First-principles data

Task: estimate the r2SCAN+rVV10//rev-vdW-DF2 result for the reaction AlH(CH3)2* + TiCl4* → AlH(CH3)2Cl* + TiCl3* on Al-terminated γ-TiAl(110) (remark: the same calculation in rev-vdW-DF2 missed its lab check; the slab's lower magnetic state isn't used).
Answer: E_TS − E_IS, with the reactants adsorbed separately as the initial state 1.13 eV

Q: What does PBEsol on rescaled r2SCAN geometries give for an isolated [110] nanowire with a diameter of 0.66 nm, made of tetragonal niobium phosphide in No. 109 (modeled as a periodic Nb5P5 cell of 10 atoms) (remark: not checked against measurements; partly reconstructed from the ideal cut)?
A: The formation energy per atom relative to the parent bulk crystal at 0 K is 1.086 eV per atom and the excess energy per unit nominal surface area at 0 K is 1.81 J m-2.

Q: What does DD-r2SCAN give for the Na interstitial paired with a substitutional Pt dopant in silicon-I (net magnetization 1 μB (q = 0), 0 μB (q = -1)) (remark: the spin is unsure; such barriers missed their lab check, and real ones can be far lower)?
A: The ΔE_b for electron capture, q = 0 (classical, from potential energy curves along the configuration coordinate) is 0.04 eV, the ΔE_b for e⁻ capture (Marcus), initial charge state 0 is 0.03 eV and the Marcus barrier for hole capture in charge state -1 is 1.13 eV.

Q: What does DFT (r2SCAN) give for a Ga atom (bonded to 4 O; to 5 O without the defect; 2.70 Å from the defect) at an O vacancy holding two H (charge +2; as one H on metal and a hydroxyl; the missing O was bonded to 1 Ga and 3 Zn; nearest metals Zn at 1.8 Å, Zn at 1.9 Å, Zn at 2.7 Å, Ga at 3.1 Å and In at 3.4 Å) in InGaZnO4 in the amorphous phase (remark: not checked against measurements; a learned potential made the glass; without the cell's charged background, about 0.2 eV higher per unit of positive charge; with the core hole its sign may differ)?
A: The initial-state Ga 1s core-level binding energy shift relative to the Ga average in the defect-free film is 0.06 eV and the Ga 1s binding energy shift in the initial-state approximation, relative to the same atom without the defect is -0.04 eV.

Task: estimate the LAK on r2SCAN geometries result for In2O3 (Ia-3) with F on 4.17% of the O sites (1.9×10²¹ cm⁻³) (periodic array of neutral dopants, at the undoped r2SCAN lattice, no spin-orbit coupling) (remark: the same calculation in HSE06 missed its lab check).
Answer: calculated doping-induced change in the separation of the host-like conduction and valence band edges -0.076 eV

Q: What does rev-vdW-DF2//r2SCAN+rVV10 give for the reaction [C6H6N]* + Hf(NMe2)4 → NMe2* + [C6H6N]Hf(NMe2)3 (Hf(NMe2)4 = tetrakis(dimethylamido)hafnium) at a full inhibitor layer of aniline (bound by aniline + OH* → C6H6N* + H2O; 2.7 per nm²) on model native oxide of Mo: a-MoO3, 4.1 OH nm⁻² (lateral cell area: 1.46 nm²) (remark: not checked against measurements; one patch of a glass that a learned potential made)?
A: The E(separated products) − E(separated reactants) is 0.29 eV.

Q: What does scalar-relativistic ωB97M-V give for an isolated pair of neutral Ne and La atoms (lowest electronic state found, head-on collision, by centre-of-mass energy) (remark: not checked against measurements)?
A: The r_min at 1 eV is 2.177 Å, the r_min at 3 eV is 1.888 Å, the r_min at 10 eV is 1.576 Å, the r_min at 30 eV is 1.272 Å, the r_min at 100 eV is 0.971 Å and the r_min at 300 eV is 0.745 Å.

Q: What does scalar-relativistic r2SCAN give for a free pair of neutral nitrogen and sodium atoms (unrestricted formalism, lowest electronic state obtained)?
A: The ⟨S²⟩ at 1.3 Å is 0.00, the ⟨S²⟩ at 1.4 Å is 2.01, the ⟨S²⟩ at 1.5 Å is 2.02, the ⟨S²⟩ at 1.6 Å is 2.02, the ⟨S²⟩ at 1.8 Å is 2.02 and the ⟨S²⟩ at 2 Å is 2.12.

Task: estimate the r2SCAN ΔSCF on r2SCAN+rVV10 geometries result for an N atom (in CH5AlN; bonded to 2 H and Al; accepting 3 H bonds from N) of the adsorbed product of the step N-AlMe2* + NH3 → N-AlMe(NH2)* + CH4 (earlier: AlMe3 monomer binds at N-H and loses Me as CH4) on β-Si3N4(0001) with 6.0 NH2 and 6.0 NH per nm² (coverage 0.67 per nm²) (remark: not checked against measurements; the product may have lower forms).
Answer: ΔBE(N 1s) vs. gas-phase NH3 (reference N bonded to 3 H) -3.79 eV, initial-state contribution to the N 1s core-level shift relative to N bonded to 3 H in gas-phase NH3 -1.41 eV and final-state term of ΔBE(N 1s) vs. gas-phase NH3 (reference N bonded to 3 H) -2.38 eV

Q: What does PBEsol + Boltzmann transport give for tetragonal CaNi2Ge2 in No. 139 (remark: the same calculation in r2SCAN missed its lab check)?
A: The λ_a at 295 K, electron mean free path from (ρλ)_a/ρ_ph,a is 4.83 nm, the phonon-limited electron mean free path at 295 K along the c axis, calculated as ρλ divided by the phonon-limited resistivity is 7.31 nm, the current-weighted average electronic mean free path in the a direction at 295 K is 5.47 nm and the electron mean free path along [001], weighted by contribution to the current, at 295 K is 7.73 nm.

Task: estimate the rev-vdW-DF2 result for the dissociation of adsorbed Mo(C6H6)2 into adsorbed Mo(C6H6) and C6H6 on the Si-terminated (112) surface of tetragonal MoSi2 (remark: this method puts whole depositions too far uphill).
Answer: Δ_rE for separately adsorbed species -3.19 eV

Q: What does a collision-limit estimate on CCSD(T)//PBE0-D3(BJ) give for the gas-phase reaction SiH3(CH2tBu) → SiH3 + CH2tBu (remark: not checked against measurements)?
A: The log10(k∞,max/s⁻¹) at 200 °C is -19.6, the log10(k∞,max/s⁻¹) at 300 °C is -12.8 and the log10(k∞,max/s⁻¹) at 400 °C is -8.0.